Simulation summary

| formula | system | theory | remark | diffusion barrier at +2% equibiaxial strain in the (001) plane [eV] |
|---|---|---|---|---|
| argutite (GeO2) | migration of the Sb interstitial, path: the lowest for long-range travel, charge +3 | DFT (r2SCAN) | a rival form or path lies close; it may have changed its form; not checked against measurements | 2.238 |